DFT results

1. BiGe<sub>2</sub>SbSe<sub>6</sub> [R3]: DFT-LDA compression modulus 34 GPa
2. IrPtW<sub>2</sub> [Pmmm]: WC (remark: doubtful: it includes the strain energy of another functional's geometry) energy per atom referenced to the Pmm2 structure 40.54 meV atom⁻¹
3. SrLaCo [Cmcm]: MACE-MPA-0 (machine-learned potential) compression modulus 11 GPa
4. Fe<sub>2</sub>Hf<sub>3</sub>Ni [P4/mmm]: MACE-MPA-0 (machine-learned potential) average volume per atom 16 Å³ per atom
5. Ti3Mo2Pt [P4/mmm], at 4 GPa: EAM (force field) lowest optical phonon frequency at Γ (imaginary shown as negative) 95.52 1/cm
6. GeSi<sub>3</sub>WZr [P4mm]: GGA-PBEsol resistivity ρ at 300 K 22 micro-ohm cm
7. Al3NAs2 [I-4m2], +4.5% biaxial strain in the (001) plane: GGA-PBEsol average volume per atom 18 Å³ per atom
8. FeMnPt<sub>4</sub>Ti<sub>2</sub> [Cmmm]: GGA-PBEsol E<sub>f</sub> -0.7 eV/atom